Sr3ZrTi2O9 in P4/mmm, #123, (001) biaxial strain, ε = -1.5% / PET-OMAD-S (machine-learned potential) / energy relative to the unstrained structure 6.935 meV atom⁻¹ / average in-plane stress (σ_xx + σ_yy)/2 (tensile > 0) -6.061 GPa